1. a-GaZnO (Ga:Zn = 2:1), Ga atom (neighbours O at 1.88, 1.90, 1.98 and 2.01 Å; H at 1.65 Å; nearest metal Ga at 2.95 Å; 1.65 Å from the defect) at an O vacancy holding two H (charge +2; as one H on metal and a hydroxyl; the missing O was bonded to 2 Ga and 1 Zn; nearest metals Zn at 1.7 Å, Ga at 1.8 Å, Ga at 3.1 Å, Ga at 3.3 Å and Ga at 3.3 Å): HSE06 on r²SCAN geometries (remark: such values missed their lab check; a learned potential made the glass; includes a lasting rearrangement of the glass) ⁷¹Ga quadrupole coupling constant (C_Q) -11.8 MHz, quadrupolar asymmetry parameter η_Q 0.52
2. amorphous In-Ga-Zn oxide (In:Ga:Zn = 2:3:1), Ga atom (bonded to 5 O; 3.93 Å from the defect) (the lower in coupling of 2 such) at an O vacancy holding one H (charge +1; as H on metal; the missing O was bonded to 2 Ga and 1 Zn; nearest metals Ga at 1.7 Å, Ga at 1.7 Å, Zn at 2.6 Å, Ga at 3.5 Å and Zn at 3.5 Å): LAK on r²SCAN geometries (remark: such values missed their lab check; a learned potential made the glass; includes a lasting rearrangement of the glass) ⁷¹Ga quadrupole coupling constant (C_Q) -22.8 MHz
3. a-GaZnO (Ga:Zn = 5:1), Ga atom (bonded to 6 O at 1.88 to 2.29 Å), pristine structure from quench run 7: r²SCAN with semicore states (remark: such values missed their lab check; a learned potential made the glass) ⁷¹Ga quadrupole coupling constant (C_Q) 29.6 MHz
4. a-In–Ga–Zn–O with cation ratio In:Ga:Zn = 1:3:2, Ga atom (bonded to 4 O; 2.96 Å from the defect) at an O vacancy holding one H (charge +1; as H on metal; the missing O was bonded to 2 Ga and 2 Zn; nearest metals Zn at 1.7 Å, Ga at 1.9 Å, Ga at 2.3 Å, Zn at 2.4 Å and Ga at 3.4 Å): DFT (r2SCAN) (remark: such values missed their lab check; a learned potential made the glass) ⁷¹Ga quadrupole coupling constant (C_Q) -18.8 MHz, quadrupolar asymmetry parameter η_Q 0.73
5. amorphous Ga2O3, Ga atom (bonded to 5 O at 1.89 to 2.16 Å) (the higher in coupling of 2 such), defect-free, quenched sample 6: r²SCAN with semicore states (remark: such values missed their lab check; a learned potential made the glass) ⁷¹Ga quadrupole coupling constant (C_Q) 22.2 MHz
6. amorphous In-Ga oxide (In:Ga = 1:5), Ga atom (bonded to 4 O at 1.84 to 1.90 Å) (the lower in coupling of 2 such), defect-free, quenched sample 5: LAK on r²SCAN geometries (remark: such values missed their lab check; a learned potential made the glass) ⁷¹Ga quadrupole coupling constant (C_Q) -17.5 MHz
7. a-In–Ga–Zn–O with cation ratio In:Ga:Zn = 1:4:1, Ga atom (bonded to 4 O; 3.57 Å from the defect) at an O vacancy (charge +2; the missing O was bonded to 1 In, 2 Ga and 1 Zn; nearest metals Ga at 1.9 Å, Zn at 2.2 Å, In at 2.3 Å, Ga at 2.4 Å and Ga at 3.5 Å): HSE06 on r²SCAN geometries (remark: such values missed their lab check; a learned potential made the glass; includes a lasting rearrangement of the glass) ⁷¹Ga quadrupole coupling constant (C_Q) 14.8 MHz
8. a-InGaO (In:Ga = 1:2), Ga atom (with a share of the trapped electrons; neighbours O at 1.89, 1.95 and 2.01 Å; nearest metal In at 2.78 Å; 1.53 Å from the defect) at an O vacancy (charge 0; the missing O was bonded to 3 Ga; nearest metals Ga at 1.5 Å, In at 2.2 Å, Ga at 2.8 Å, Ga at 2.9 Å and Ga at 3.4 Å): HSE06 on r²SCAN geometries (remark: such values missed their lab check; a learned potential made the glass) ⁷¹Ga quadrupole coupling constant (C_Q) 24.3 MHz, quadrupolar asymmetry parameter η_Q 0.58
9. amorphous Ga-Zn oxide (Ga:Zn = 1:1), Ga atom (bonded to 4 O; 3.12 Å from the defect) at an O vacancy holding one H (charge +1; as H on metal; the missing O was bonded to 1 Ga and 3 Zn; nearest metals Zn at 2.0 Å, Zn at 2.0 Å, Ga at 2.1 Å, Zn at 2.1 Å and Ga at 3.2 Å): HSE06 on r²SCAN geometries (remark: such values missed their lab check; a learned potential made the glass) ⁷¹Ga quadrupole coupling constant (C_Q) 19.7 MHz
10. a-In–Ga–Zn–O with cation ratio In:Ga:Zn = 1:2:1, Ga atom (bonded to 4 O; 3.11 Å from the defect) (the higher in coupling of 2 such) at interstitial H (charge -1; as H on metal; nearest metals In at 1.7 Å, Ga at 2.5 Å, Ga at 3.1 Å, Ga at 3.1 Å and In at 3.2 Å): HSE06 on r²SCAN geometries (remark: such values missed their lab check; a learned potential made the glass; usually not the lowest form at this charge) ⁷¹Ga quadrupole coupling constant (C_Q) 18.9 MHz